compound	space group	theory	volume per atom [A^3/atom]
GeH3AsO6	P63	r2SCAN+rVV10	8.8
Ca2CrReO6	R-3	r2SCAN+rVV10	11.1
Mg2SbSeI5	Cm	rev-vdW-DF2	34.4
TaNiOs2	C2/m	r²SCAN	14.0